Simulation summary

Formula; Symmetry; Method; Remark; Formation energy [eV/atom]
Ag4Al; Cmmm; r2SCAN meta-GGA; -; 0.07
Ga2AlNAs2; P3m1, #156; DFT-LDA; -; -0.21
MgHg3Zn2S2Se4; P1, #1; DFT (PBEsol); -; -0.54
Ca2NiN2; I4/mmm; DFT-LDA; doubtful: it includes the strain energy of another functional's geometry; -0.92
K3Li3P2; R-3m; r2SCAN meta-GGA; -; -0.55
LaCu2Zn2; I4/mmm, #139; BEEF-vdW; -; -0.26
Sr2CuGe; R3m, #160; r2SCAN meta-GGA; -; -0.42
AlGaSSe2; Cc, #9; r2SCAN meta-GGA; -; -0.88